Simulation summary

When a (0001)-oriented alpha-Al2O3 surface in #167 is calculated with r2SCAN+U, the surface energy is 1.88 J/m^2. Experimentally, Al2O3 (R-3c) has a mean surface energy of 1 J/m² (from equilibrium with liquid nickel, sessile drop).
We ran r2SCAN on a (100)-oriented tetragonal AlRuFeV surface in #129 (no spin) and found that its surface energy is 3.01 J/m^2.
When a (331)-oriented cubic SnGe7 surface in #215 is calculated with r2SCAN+rVV10, the surface energy is 1.24 J/m^2.
We ran r2SCAN+rVV10 on a (021)-oriented orthorhombic TaCs3Te4 surface in #62 and found that its surface energy is 0.26 J/m^2.
When a (001)-oriented tetragonal InZr3 surface in #139 is calculated with r2SCAN, the surface energy is 1.59 J/m^2.
When the (001) surface of Na7CuMo4O16 in P2/m is calculated with r2SCAN, the surface energy is 0.32 J/m^2.
We ran r2SCAN+rVV10 on the (201) surface of NiIrGe2 in P21 (no spin) (remark: perhaps lowered by a distortion) and found that its surface energy is 0.92 J/m^2.
We ran r2SCAN+rVV10 on a (10-1)-oriented monoclinic GaAgP2S6 surface in #4 (remark: perhaps lowered by a distortion) and found that its surface energy is 0.37 J/m^2.
We ran r2SCAN on a (10-10)-oriented trigonal Co7Ge2 surface in #164 and found that its surface energy is 2.11 J/m^2.
We ran r2SCAN on a (0001)-oriented hexagonal MgNa2Si surface in #194 and found that its surface energy is 0.27 J/m^2.
We ran r2SCAN on a (010)-oriented triclinic MoNaSeS surface in #2 and found that its surface energy is 0.50 J/m^2.
We ran r2SCAN on a (170)-oriented orthorhombic PtBa3N surface in #63 (remark: perhaps lowered by a distortion) and found that its surface energy is 0.27 J/m^2.
We ran r2SCAN on a (100)-oriented tetragonal BiSr2BaI2Br surface in #123 and found that its surface energy is 0.28 J/m^2.
We ran r2SCAN on a (10-10)-oriented hexagonal Ga3Nb2Zr3C surface in #193 and found that its surface energy is 1.89 J/m^2.
We ran r2SCAN+rVV10 on a (11-23)-oriented rhombohedral GaInCs2F6 surface in #146 and found that its surface energy is 0.39 J/m^2.
We ran r2SCAN+rVV10 on the (010) surface of Tl2ThTe3 in Fddd and found that its surface energy is 0.39 J/m^2.